DFT results

monoclinic Ga2O3, F_O–V_Ga complex, charge +1, spin 3/2, on the Ga site with 4 O at a mean 1.84 Å and the O site with 3 Ga at a mean 1.91 Å, about Cs symmetry, nucleus: O with 2 Ga at 1.87 to 1.99 Å, with the most spin, mean of 2 alike
functional: DFT-HSE06
remark: the ground state is unsure
p-orbital spin population in the atom's PAW sphere: 0.716 electrons

V_O–S complex near the a-Al2O3/a-InGaZnO4 interface, 0.6 Å into the a-Al2O3 from interface 1
functional: HISS
remark: one site in one model; not checked against measurements
energy required to remove the S atom to a free neutral atom at fixed defect charge 0: 5.56 eV

amorphous InGaZnO4 with 6.9 OH per nm², O atom (bonded to C and Al, and to Ga of the surface) of intact adsorbed AlMe2(OiPr), coverage 0.86 per nm²
functional: HSE06 ΔSCF on r2SCAN+rVV10 geometries
remark: its lab check passed, but had no case like this; one small patch, and a learned potential made the glass; the surface is metastable, as it has a lower form; a bond of the surface opens
E_B(O 1s) (adsorbate-free surface E_vac = 0, calibrated to one experimental line): 536.82 eV
ΔBE(O 1s) vs. the substrate peak: 2.28 eV

SiBr2I2 adsorbed on the Si-terminated (10-11) surface of hexagonal MoSi2
functional: rev-vdW-DF2
remark: this method missed its lab check on binding energies
ΔG_ads (harmonic approximation, 200 °C, 10 Pa): 0.70 eV
ΔG_ads (harmonic approximation, 300 °C, 10 Pa): 0.97 eV
ΔG_ads (harmonic approximation, 400 °C, 10 Pa): 1.24 eV

splitting of chemisorbed MoOCl2 into adsorbed MoCl2 and an oxygen adatom on Si-terminated Mo5Si3(110)
functional: harmonic transition-state theory on rev-vdW-DF2
remark: this method missed its lab check on barriers
lg(k_fwd/s⁻¹) at 200 °C: 4.7
lg(k_fwd/s⁻¹) at 300 °C: 6.2
lg(k_fwd/s⁻¹) at 400 °C: 7.2
lg(k_rev/s⁻¹) at 300 °C, site-normalised, unit coverages: 0.3

CH3CH2CH2CH2 adsorbed on C49 TiSi2(021) with Si termination (a < c < b setting)
functional: rev-vdW-DF2
shortest adsorbate-to-substrate C–Si bond distance: 1.93 Å
shortest adsorbate-to-substrate H–Ti bond distance: 2.10 Å
maximum C–C bond distance in the adsorbate: 1.54 Å

gas-phase reaction TaF4(hmds) → TaF4 + hmds, hmds: bis(trimethylsilyl)amido
functional: PBE0-D3(BJ)
interatomic distance from tantalum to the nitrogen atom of the leaving ligand in the reactant: 1.916 Å
sum of Wiberg-Mayer bond orders to the leaving ligand: 1.18
relaxed force constant of the breaking bond: 412 N/m
QTAIM charge of the leaving ligand in the reactant: -0.36 e
electronic dissociation energy to frozen fragments: 525 kJ mol⁻¹

AlRh (Pm-3m), H atoms randomly occupying interstitial sites, 11.8 defects per 100 lattice sites, static lattice, directionally averaged
functional: LDA + Kubo-Greenwood on PBEsol geometries
remark: not checked against measurements
residual (zero-temperature) resistivity: 45.4 μΩ·cm
ratio of residual resistivity ρ_0 to defect content: 3.8 μΩ cm per % of sites

amorphous In-Ga-Zn oxide (In:Ga:Zn = 2:1:1), Zn atom (bonded to 4 O; 3.65 Å from the defect) at an O vacancy holding two H (charge 0; as two H on metals; the missing O was bonded to 1 In, 1 Ga and 1 Zn; nearest metals Zn at 1.5 Å, Ga at 2.0 Å, In at 2.2 Å, Ga at 2.8 Å and Zn at 3.7 Å)
functional: LAK on r2SCAN geometries
remark: such values missed their lab check; a learned potential made the glass
C_Q(⁶⁷Zn): -37.3 MHz

CN adlayer on the Al-terminated γ-TiAl(110) surface, slab cell with a surface area of 1.37 nm²
functional: rev-vdW-DF2
remark: the surface itself rearranges; at best metastable in rev-vdW-DF2; lies above a mixture of thinner and denser layers in rev-vdW-DF2; may be far too high, as forms that rebuild the surface were set aside
WF at 10.2 per nm²: 5.05 eV
layer-averaged Bader charge of the adsorbates at a surface density of 10.2 nm⁻²: -2.37 e
WF at 13.9 per nm²: 6.17 eV
layer-averaged Bader charge of the adsorbates at a surface density of 13.9 nm⁻²: -1.92 e

amorphous InGaZnO_x (In/Ga/Zn molar ratio 3/1/1), Zn atom (bonded to 4 O; 3.79 Å from the defect) at an O vacancy (charge 0; the missing O was bonded to 3 In and 1 Ga; nearest metals Ga at 1.6 Å, In at 1.8 Å, In at 2.4 Å, In at 2.7 Å and In at 3.4 Å)
functional: DFT-r2SCAN
remark: not checked against measurements; a learned potential made the glass; with the core hole its sign may differ
initial-state contribution to the Zn 1s binding energy shift from the average over Zn atoms in the defect-free film: 0.22 eV
initial-state zinc 1s core-electron binding energy minus that of the same atom without the defect: 0.10 eV

the aqueous cleavage of the Si-Ge bond of SiH3-GeH3 (a cluster model of SiGe) by F⁻, 3 further explicit waters, etchant at 1 mol/L, associative path
functional: LC-ωPBE-D3(BJ)/SMD//B3LYP-D4
remark: this method missed its lab check
free energy of the product complex with respect to the isolated reactants at 25 °C: -16.3 kJ mol⁻¹

Pca2_1 ZrO2:(La,Ga) with 3.12% La and 3.12% Ga on the cation sublattice and 1.56% charge-compensating V_O on the O sublattice, cell and ions relaxed to zero stress, single Zr30LaGaO63 SQS cell, single-domain state, 1 along the long axis, 3 along P measured from the fluorite phase
functional: DFT (LDA)
remark: not checked against measurements
elastic modulus C11: 363 GPa
elastic modulus C22: 342 GPa
elastic modulus C33: 329 GPa
elastic modulus C23: 109 GPa
elastic modulus C13: 111 GPa
elastic modulus C12: 146 GPa

amorphous SiO2 with 4.1×10¹⁴ OH/cm², reaction O-H* + Ru(EtCp)2 → O-Ru(EtCp)* + EtCpH (Ru(EtCp)2 = bis(ethylcyclopentadienyl)ruthenium) at a full inhibitor layer of HCOOH (bound by HCOOH + OH* → CHO2* + H2O; 4.1 per nm²), less one molecule per cell,, in-plane cell area 1.45 nm²
functional: ωB97M-V//r2SCAN+rVV10
remark: not checked against measurements; from a constrained structure, not a true saddle; one patch of a glass that a learned potential made; the slab has a lower form
energy of the transition state with respect to the separated reactants: 2.23 eV
surface reaction barrier starting from the adsorbed state: 3.19 eV

alpha-Al2O3 (R-3c), Sb_Al defect, neutral point defects, number density 1·10²⁰ cm⁻³
functional: PBEsol (partly with r2SCAN force constants) + T-matrix and Boltzmann transport
remark: the same calculation in r2SCAN missed its lab check
⟨τ_ph-def⁻¹⟩ at 2 THz (mass difference only): 1.4 ns⁻¹
⟨τ_ph-def⁻¹⟩ at 3 THz (mass difference only): 13 ns⁻¹
⟨τ_ph-def⁻¹⟩ at 4 THz (mass difference only): 140 ns⁻¹
⟨τ_ph-def⁻¹⟩ at 6 THz (mass difference only): 120 ns⁻¹
⟨τ_ph-def⁻¹⟩ at 8 THz (mass difference only): 72 ns⁻¹
⟨τ_ph-def⁻¹⟩ at 12 THz (mass difference only): 39 ns⁻¹

a Si dangling bond (backed by three Si) near the interface of HfO2/SiO2 on Si(001), 0.6 Å into the Si from interface 4, the lower (001) face of Si against SiO2, total charge 0, reaction: Si• + NH3 → Si-NH2 + H
functional: DFT-r2SCAN
remark: one path at one site in one model; the released atom ends up bonded, not free; the bonds that change differ from those named; the products have a lower arrangement; not checked against measurements
activation energy of the reverse reaction: 0.32 eV
energy difference between final and initial states, E_f − E_i: 1.02 eV

clean Cu(111) surface, reaction Ru(EtCp)2 → C14H17Ru* + H* (by C-H scission; Ru(EtCp)2 = bis(ethylcyclopentadienyl)ruthenium) at a full inhibitor layer of trichloro(propyl)silane (bound by Si(nPr)Cl3 → SiC3H7Cl2* + Cl*; 2.0 per nm²), in-plane cell area 1.48 nm²
functional: rev-vdW-DF2//r2SCAN+rVV10
remark: not checked against measurements; the inhibitors move aside, over an unknown barrier
reaction energy from the separated reactants to the adsorbed products: 0.56 eV

wurtzite GaN (P63mc), Mn on Ga's site, charge -1, spin 5/2, about C3v symmetry, nucleus: Ga with 4 N at 1.90 to 1.96 Å, 3.19 Å from the atom with the most spin, mean of 6 alike
functional: DFT-HSE06
remark: the isotropic part lacks core polarization
A_iso(⁶⁹Ga): 8.42 MHz
⁶⁹Ga anisotropic hyperfine parameter b (A∥ = a + 2b): 0.56 MHz

hydrogen interstitial defect in amorphous In-Ga-Zn oxide of metal composition In:Ga:Zn = 1:2:1
functional: DFT-HSE06
remark: a learned potential made the glass; not checked against measurements; only 14 of 32 sites gave a value; in r2SCAN it would probably ionise first at some sites; a larger cell would probably lower r2SCAN's barrier at some sites
inter-site standard deviation of the lowest single-step barrier, metal-bound H to hydroxyl, charge -1: 0.34 eV

BN (F-43m), C on B's site, charge 0, spin 1/2, about C3v symmetry, nucleus: B with 4 N at 1.49 to 1.58 Å, 2.82 Å from the atom with the most spin, mean of 3 alike
functional: DD-PBE0 on HSE06 geometries
remark: this charge is never the stable one
isotropic hyperfine parameter a for ¹¹B: -6.37 MHz
b(¹¹B) (A∥ = a + 2b): 1.19 MHz
C_Q(¹¹B): -0.83 MHz
spin density integrated over the atom's Voronoi cell: 0.003 electrons

decomposition of surface-bound C2H2 to 2 surface-bound CH fragments on silicon/titanium-terminated Ti5Si3(0001)
functional: RPBE//rev-vdW-DF2
remark: not checked against measurements; its magnetic state may differ from rev-vdW-DF2's; the program warned about an electronic state
reaction energy for separately adsorbed reactants and products: 0.48 eV

AlN (wurtzite), Ca content 4.17% and Ta content 2.08% of cation sites, σ = 0, Al45Ca2TaN48 SQS (one configuration), lowest path found for P reversal of 48 f.u., no constraint on the path
functional: DFT-PBEsol
remark: not checked against measurements
polarisation switching barrier: 84.2 meV per formula unit

gas-phase dissociation MoO2Cl2(OMe2) → MoOCl2(OMe2) + O
functional: r2SCAN-D4//ωB97X-D3(BJ)
remark: not checked against measurements
bond cleavage energy at 0 K: 6.03 eV

the aqueous equilibrium [Ag(HSO4)(H2O)3] ⇌ [Ag(SO4)(H2O)3]⁻ + H⁺, ligand, in any protonation state: sulfate
functional: r2SCAN-D4/SMD//B3LYP-D4 with 12 explicit outer waters
remark: the same calculation in ωB97M-V/SMD missed its lab check; the method's mean absolute error on like measurements is 2.6 log units
negative base-10 logarithm of the acid dissociation constant at 25 °C: 1.0